First-principles data

When MoOBr$_2$(ads) on Mo(321) is calculated with RPBE//rev-vdW-DF2 (remark: the same calculation in rev-vdW-DF2 missed its lab check on binding energies; a pose with a barely broken bond is lower; some starts fell apart, so it may be short-lived), the ΔG$_{ads}$ (harmonic approximation, 200 °C, 10 Pa) is -3.04 eV, the ΔG$_{ads}$ (harmonic approximation, 300 °C, 10 Pa) is -2.73 eV and the ΔG$_{ads}$ (harmonic approximation, 400 °C, 10 Pa) is -2.44 eV.
When the reaction Si2Cl6 → Si2Cl5* + Cl* at a full inhibitor layer of butanethiol (bound by BuSH → C4H9S* + ½ H2; 6.1 per nm²), less one molecule per cell, on clean Cu(111) (cell footprint 1.48 nm²) is calculated with r2SCAN+rVV10 (remark: not checked against measurements; the inhibitors move aside, over an unknown barrier), the ΔE‡ relative to the separated reactants is 1.21 eV, the reaction barrier from the adsorbed state is 1.78 eV, the transition-state energy difference between the inhibited and uninhibited surfaces (inhibited − uninhibited, each at its best site) is 1.22 eV and the ΔE$_r$ for forming the adsorbed products from the non-interacting reactants is 0.92 eV.
When the reaction C2H4(g) → C2H4* (addition to dangling bonds; one C atom bonds to each site) at neighbouring atoms of two dimers in one row (bare Ge and bare Ge) on clean Si(001)-(2×1) (cell cross-section 2.36 nm² parallel to the surface) is calculated with transition-state theory on rev-vdW-DF2//r2SCAN+rVV10 (remark: r2SCAN+rVV10 missed its lab check on barriers; a state with two lone dangling bonds may have a lower, spin-polarized form), the log10 of the rate coefficient in s⁻¹ for crossing the barrier out of the adsorbed state at 800 °C is 11.5 and the log10 of the rate coefficient in s⁻¹ for crossing the barrier out of the adsorbed state at 1000 °C is 11.6.
We ran r2SCAN-D4//PBE0-D3(BJ) on the gas-phase reaction SiMe3(NEtMe) → SiMe3(NHMe) + C2H4 (remark: not checked against measurements) and found that its enthalpy of activation at 298 K (one step) is 263.9 kJ mol⁻¹.
We ran r2SCAN+rVV10 on one Cl2 molecule in amorphous organosilicate dielectric (SiCOH) with a CH$_2$ bridge fraction of 0.25 (model composition Si$_{32}$C$_{16}$O$_{48}$H$_{32}$) (static geometry at the minimum-energy site of one simulation cell, centre 2.84 Å from the closest atom of the guest-free glass, closest contact Cl···O = 2.66 Å) (remark: the glass is a bond-switching model; for the intact gas, which may also react with the glass) and found that its atoms-in-molecules (AIM) net molecular charge is -0.04 e, its bond length r of the molecule is 1.997 Å, its maximum atomic displacement of the glass is 0.29 Å and its E$_{strain}$ (glass) is 0.04 eV.
When Mg at the Zn position (MgZn) in zinc blende ZnSe (F-43m, no. 216) (charge state 0, 1×10²⁰ defects per cm³) is calculated with HSE06 (partly with r2SCAN force constants) + T-matrix and Boltzmann transport (remark: the same calculation in r2SCAN missed its lab check), the average phonon-defect relaxation rate 1/τ at 0.5 THz, force-constant change only is 0.0071 ns⁻¹, the average phonon-defect relaxation rate 1/τ at 1 THz, force-constant change only is 0.18 ns⁻¹, the average phonon-defect relaxation rate 1/τ at 1.5 THz, force-constant change only is 2.4 ns⁻¹, the average phonon-defect relaxation rate 1/τ at 2 THz, force-constant change only is 11 ns⁻¹ and the average phonon-defect relaxation rate 1/τ at 3 THz, force-constant change only is 3.0 ns⁻¹.
We ran harmonic transition-state theory on r2SCAN+rVV10//rev-vdW-DF2 on Al(CH$_3$CH(CH$_2$)CH$_3$)Cl$_2$* → Al(CH$_3$CH(CH$_2$)CH$_3$)Cl* + Cl* on the Al/Ir-terminated IrAl(110) surface (remark: the same calculation in rev-vdW-DF2 missed its lab check on barriers; the saddle has no imaginary mode on a rigid slab) and found that its 200 °C forward rate constant, log10(k/s⁻¹) is 10.6, its 300 °C forward rate constant, log10(k/s⁻¹) is 11.0, its 400 °C forward rate constant, log10(k/s⁻¹) is 11.3, its log10 of the reverse rate coefficient in s⁻¹ per surface site at 300 °C, for unit coverages of the reacting species is 11.4 and its reactive sticking coefficient at 300 °C (log10) is 0.0.
We ran DFT (LDA) on HfO$_2$:Sr (6.25 cat%) in the monoclinic P21/c phase with compensating V_O on 3.12% of sites (0% biaxial strain relative to the polar phase's (001) plane, lowest-energy orientation for this phase, one Hf$_{30}$Sr$_2$O$_{62}$ SQS cell) (remark: not checked against measurements) and found that its mean strain-clamped static permittivity, electronic plus ionic is 17.8, its out-of-plane static dielectric constant (constant strain, long axis parallel to the film normal, twofold axis perpendicular to it) is 15.2, its mean electronic dielectric constant is 4.90, its smallest principal component of the clamped static dielectric tensor is 14.9, its intermediate principal static dielectric constant at constant strain is 18.5 and its highest principal component of the static clamped-strain permittivity is 20.0.
We ran DFT-r2SCAN on an O vacancy (charge +1; the missing O was bonded to 1 In, 1 Ga and 2 Zn; nearest metals In at 1.8 Å, Zn at 2.4 Å, Zn at 2.4 Å, Ga at 2.7 Å and Zn at 3.4 Å) in amorphous In-Ga-Zn oxide (In:Ga:Zn = 1:1:2) (remark: not checked against measurements; a learned potential made the glass; this form is never the stable one in HSE06) and found that its rms width of the whole ESR spectrum from In, Ga and H hyperfine coupling is 466.7 mT, its second-moment width √M$_2$ of the full In, Ga and H ESR hyperfine envelope omitting the nucleus with the largest share of M$_2$ is 3.0 mT and its normalized participation ratio of the spin density (~160-atom cell) is 0.035.
When a free-standing (110) film of 5 cation layers cut from polar orthorhombic (Pmn21) HfO2 (indexed on a 3.4 × 5.1 × 3.8 Å cell, at -1.5% biaxial strain, bare) is calculated with one-shot HSE06 on r2SCAN+rVV10 orbitals and geometries (remark: not checked against measurements; the k-mesh can miss a band edge), the IP (average of both sides) is 7.79 eV, the mean electron affinity of the two faces is 2.39 eV and the computed band-gap energy (counting any surface states) is 5.4 eV.
We ran HSE06 on r2SCAN geometries on an O atom (bonded to 3 In and 1 Zn at 2.06 to 2.22 Å) in amorphous In-Ga-Zn oxide (In:Ga:Zn = 10:1:1) (defect-free, quenched sample 4) (remark: such values missed their lab check; a learned potential made the glass) and found that its C_Q (e²qQ/h) of ¹⁷O is -2.34 MHz.
When an O atom (bonded to 3 Ga; 2.64 Å from the defect) at an O vacancy (charge +2; the missing O was bonded to 1 In and 2 Ga; nearest metals Ga at 1.8 Å, In at 2.3 Å, Ga at 2.7 Å, Ga at 2.8 Å and In at 3.2 Å) in non-crystalline In-Ga oxide of metal composition In:Ga = 1:1 is calculated with DFT-r2SCAN (remark: not checked against measurements; a learned potential made the glass; includes a lasting rearrangement of the glass; without the cell's charged background, about 0.2 eV higher per unit of positive charge; with the core hole its sign may differ), the initial-state O 1s core-level binding energy shift relative to the O average in the defect-free film is -0.10 eV and the initial-state oxygen 1s core-electron binding energy minus that of the same atom without the defect is 0.06 eV.